DFT results

* H-covered diamond(110), neutral N atom on C's site, 1.07 nm² cell: r²SCAN+rVV10 (remark: this method missed its lab check; a carrier lies partly on the slab's underside; its electronic state is in doubt; the deep dopant isn't neutral, so it depends on that reference) ΔE_seg, 5th atomic layer → surface layer (< 0 if favourable) -0.43 eV, segregation energy E(atomic layer 2) − E(atomic layer 5) -0.11 eV, energy of segregation to atomic layer 3 from atomic layer 5 (negative values favor segregation) -0.05 eV, segregation energy to the fourth atomic layer, referenced to the fifth layer (negative if favorable) -0.01 eV, segregation energy from the fifth atomic layer to the top atomic layer, with that site's H gone to the gas as ½ H2 (negative if favourable) -2.37 eV
* clean GaAs(111)A-2×2, neutral B atom on Ga's site, 1.66 nm² cell: r²SCAN+rVV10 (remark: this method missed its lab check) ΔE_seg, 5th atomic layer → surface layer (< 0 if favourable) -0.05 eV, energy of segregation to atomic layer 3 from atomic layer 5 (negative values favor segregation) -0.12 eV